Q: What does DFT-PBE give for a neutral nitrogen-site vacancy (site 6 of 6) in AlIn2N3 (space group P3m1, no. 156) (48-atom cell, from the pure elements)?
A: The defect formation energy is 3.00 eV.

Task: estimate the PET-OMAD-S (machine-learned potential) result for a neutral nitrogen interstitial in Cu2Sb (space group P4/nmm, no. 129) (24-atom cell, Sb-rich).
Answer: defect formation energy 2.30 eV

Q: What does vdW-DF-C09 give for a neutral niobium-site vacancy in Nb2CAs MAX phase (space group P63/mmc, no. 194) (32-atom cell, from the pure elements) (remark: doubtful: it includes the strain energy of another functional's geometry)?
A: The defect formation energy is 3.60 eV.

Q: What does MACE-MPA-0+D3(BJ) (machine-learned potential) give for a neutral oxygen-site vacancy in Na2SeO4 (space group Fddd, no. 70) (28-atom cell, from the pure elements)?
A: The defect formation energy is 1.60 eV.

Q: What does DFT-PBEsol give for a neutral Re vacancy in Re3As2S3 (space group P-62m) (24-atom cell, from the pure elements)?
A: The defect formation energy is -0.78 eV.

Q: What does DFT (r2SCAN) give for a neutral silicon-site vacancy (site 1 of 9) in Si3C (space group P3m1, no. 156) (36-atom cell, C-rich)?
A: The defect formation energy is 0.21 eV.

Task: estimate the DFT-PBE result for a neutral tantalum-site vacancy (site 2 of 2) in NbTa3C4 (space group P-6m2, no. 187) (32-atom cell, from the pure elements).
Answer: defect formation energy 4.04 eV

Task: estimate the DFT-PBE result for neutral antisite vanadium on the phosphorus sublattice (site 2 of 4) in VTiP4O14 (space group P1, no. 1) (40-atom cell, from the pure elements).
Answer: defect formation energy -0.27 eV

Q: What does DFT (r2SCAN) give for neutral antisite antimony on the indium sublattice (site 1 of 6) in In3As2Sb (space group Pm, no. 6) (24-atom cell, from the pure elements) (remark: doubtful)?
A: The defect formation energy is 1.87 eV.

Task: estimate the MACE-MPA-0 (machine-learned potential) result for a neutral hydrogen interstitial in Al2Ga2PSb3 (space group P-4m2, no. 115) (32-atom cell, from the pure elements).
Answer: defect formation energy 1.12 eV

Q: What does rev-vdW-DF2 give for a neutral nitrogen-site vacancy in ε-TaN (space group P-62m, no. 189) (36-atom cell, Ta-rich) (remark: doubtful: it includes the strain energy of another functional's geometry)?
A: The defect formation energy is 0.97 eV.

Task: estimate the RPBE result for a neutral tin-site vacancy in SnNa4O4 (space group P-1, no. 2) (36-atom cell, from the pure elements) (remark: doubtful: it includes the strain energy of another functional's geometry).
Answer: defect formation energy 8.59 eV

Task: estimate the DFT-PBE result for a neutral Al-on-Cu antisite in AlCu (space group R-3m) (32-atom cell, Al-rich).
Answer: defect formation energy 0.01 eV

Task: estimate the DFT (r2SCAN) result for a neutral zirconium-site vacancy in t-ZrO2 (48-atom cell, Zr-rich).
Answer: defect formation energy 17.02 eV

Task: estimate the DFT-PBE result for a neutral O vacancy (3-fold site) in SnSiO4 (space group P-421m) (24-atom cell, from the pure elements) (remark: doubtful: it includes the strain energy of another functional's geometry).
Answer: defect formation energy 3.55 eV

Q: What does DFT-PBEsol give for neutral antisite magnesium on the zinc sublattice (site 2 of 2) in Zn2MgO3 (space group P31m, no. 157) (36-atom cell, from the pure elements)?
A: The defect formation energy is -2.43 eV.